Calculated properties

- indium gallium zinc oxide [R3m], Ta_Zn: DD-RSH-CAM (remark: this charge state isn't settled) distance from the Ta atom to its nearest neighbour, O (charge +3) 1.86 Å, displacement of the Ta atom from the lattice site (charge +3) 0.04 Å
- ferroelectric orthorhombic hafnia, Ta_i: r2SCAN distance from the Ta atom to its nearest neighbour, O (charge +5) 1.91 Å, distance from the Ta atom to its nearest neighbour, O (charge +4) 1.93 Å, distance from the Ta atom to its nearest neighbour, O (charge +3) 1.97 Å, distance from the Ta atom to its nearest neighbour, O (charge +2) 2.03 Å, distance from the Ta atom to its nearest neighbour, O (charge +1) 2.09 Å, distance from the Ta atom to its nearest neighbour, O (charge -1) 2.14 Å
- rutile titanium dioxide [P42/mnm], Ta_Ti: HSE06 distance from the Ta atom to its nearest neighbour, O (charge +1) 1.96 Å, displacement of the Ta atom from the lattice site (charge +1) 0.01 Å, distance from the Ta atom to its nearest neighbour, O (charge 0) 1.95 Å, displacement of the Ta atom from the lattice site (charge 0) 0.02 Å
- ordered Hf0.5Zr0.5O2 [P-1], Ta_Zr, alloy with ordered site occupancies: HSE06 distance from the Ta atom to its nearest neighbour, O (charge +1) 1.95 Å, displacement of the Ta atom from the lattice site (charge +1) 0.02 Å, distance from the Ta atom to its nearest neighbour, O (charge 0) 2.02 Å, displacement of the Ta atom from the lattice site (charge 0) 0.03 Å, distance from the Ta atom to its nearest neighbour, O (charge -1) 2.10 Å, displacement of the Ta atom from the lattice site (charge -1) 0.07 Å
- PbZrO3 [Pbam], Ta on Pb's site, on the 4h site with 8 O neighbours at a mean 2.73 Å: HSE06 (remark: this charge state isn't settled) distance from the Ta atom to its nearest neighbour, O (charge +3) 1.94 Å, displacement of the Ta atom from the lattice site (charge +3) 0.48 Å, distance from the Ta atom to its nearest neighbour, O (charge +1) 1.93 Å, displacement of the Ta atom from the lattice site (charge +1) 1.48 Å, distance from the Ta atom to its nearest neighbour, O (charge -1) 2.08 Å, displacement of the Ta atom from the lattice site (charge -1) 0.95 Å
- rutile germania [P42/mnm], Ta_i: r2SCAN distance from the Ta atom to its nearest neighbour, O (charge +5) 1.82 Å, distance from the Ta atom to its nearest neighbour, O (charge +3) 1.87 Å, distance from the Ta atom to its nearest neighbour, O (charge +1) 1.89 Å